compound & space group & case & functional & remark & result & experiment \\
\hline
Cu18In9Ga8SbO36 & P-3m1 & - & r²SCANh & - & calculated E_gap with SO coupling 1.69 eV; crystal density 6.36 g/cm³; energy above the lowest-energy combination of other phases 82 meV/atom & - \\
BiAs3O6 & P4332 & - & HSE06 & - & calculated E_g 4.38 eV & - \\
NaTaN2 & Pna21 & - & r²SCAN & - & cell volume per atom 15.5 A^3/atom & - \\
Ti2TcNiCuGa & P3m1 & - & r²SCAN & - & incompressibility 177 GPa & - \\
magnesium selenide & P63/mmc & - & HSE06+D3 & - & E_form -1.38 eV/atom & MgSe (NaCl type (B1), Fm-3m): formation enthalpy = -272 kJ/mol (298 K) \\
AgReTe4 & P21/c & - & r²SCAN+rVV10 & - & total magnetic moment per atom 0.00 μ_B/atom & - \\
Sc6B8NF & R3m & - & r²SCAN & the magnetic order is undecided & total magnetic moment per atom 0.02 μ_B/atom & - \\
YInSe3 & Cmc21 & - & r²SCAN & - & r2SCAN electronic dielectric constant 6.27 & - \\
Ti2Ge2N & R-3m & - & r²SCAN & - & cell volume per atom 14.0 A^3/atom & - \\
Tl2GeO3 & Cmc21 & H interstitial defect & the study of a defect in DD-RSH-CAM (with r²SCAN+rVV10's lattice and size correction) & - & interstitial H donor level below the CBM (DD-RSH-CAM) 0.33 eV; E_A − E_VBM of the defect (DD-RSH-CAM) 3.66 eV; min(E_T − E_V, E_C − E_T) for the deepest defect level in DD-RSH-CAM 0.33 eV; DD-RSH-CAM formation energy of H_i⁺ at the VBM referenced to H2 gas -2.12 eV & - \\
Nb5As2Se2 & C2/m & (10-1) surface & RPBE & - & carbon adsorption energy calculated with the RPBE functional 2.95 eV; oxygen adsorption energy calculated with the RPBE functional -0.81 eV; RPBE adsorption energy difference E_ads(C) − E_ads(O) 3.75 eV & - \\
CuGaAl2S5 & C2 & - & r²SCAN & - & calculated E_g 2.10 eV & - \\
CaAcRu2Ge2 & Pmma & spin polarization neglected & r²SCAN & - & E_form -0.61 eV/atom & - \\
CsPd2GeAs & P21/m & - & r²SCAN & - & cell volume per atom 26.9 A^3/atom & - \\
BiAl2O3F3 & Pnma & - & r²SCAN+D4 & - & modulus of elasticity in shear 67 GPa; Young's modulus E 149 GPa & - \\
monoclinic silver antimony sulfide & C2/c & (31-2) surface & r²SCAN+rVV10 & - & specific surface energy 0.45 J m-2 & - \\